Computed values

Task: estimate the r2SCAN+rVV10 result for the reaction AsH3(g) → AsH2* + H* (dissociative adsorption; AsH2 goes to the Si atom and H to the Ge atom) at the two atoms of one dimer (bare Si and bare Ge) on bare Si(001)-2×1 surface (2.36 nm² surface cell).
Answer: d(As–Si) at the TS (bond formed) 2.39 Å, d(H–Ge) at the TS (bond formed) 2.05 Å, d(As–H) at the TS (bond cleaved) 1.68 Å and ν_i(TS), lower bound 861 cm⁻¹